Computed values

- freestanding (110)-oriented tetragonal Hf0.5Zr0.5O2 (P42/nmc) thin film with a thickness of 6 cation layers, indexed with a = 3.6 Å, b = 3.6 Å, c = 5.2 Å, Hf and Zr on alternating planes, each surface with 2 NH in place of O per 26 Å²: HSE06 on r2SCAN+rVV10 geometries (remark: not checked against measurements; the bare film is only metastable; it may have no barrier to the lower form; sensitive to the arrangement of H; only metastable) change in ionisation energy from the bare film (from the bulk band edge, mean of both faces) -2.20 eV
- freestanding (001)-oriented tetragonal HfO2 (P42/nmc) thin film with a thickness of 6 cation layers, indices for (a, b, c) = (3.6, 3.6, 5.2) Å, 2 HF(ads) per 25 Å² on each side: HSE06 on r2SCAN+rVV10 geometries (remark: not checked against measurements; the bare film is only metastable; it may have no barrier to the lower form; sensitive to the arrangement of H; only metastable) change in ionisation energy from the bare film (from the bulk band edge, mean of both faces) -0.36 eV
- a free-standing (010) film of 6 cation layers cut from polar orthorhombic (Pca21) ZrO2, polar axis c, with 1 HF taken up on each face per 27 Å² cell: r2SCAN+rVV10 (remark: not checked against measurements; the bare film is only metastable; sensitive to the arrangement of H) change in ionisation energy from the bare film (from the bulk band edge, mean of both faces) 0.55 eV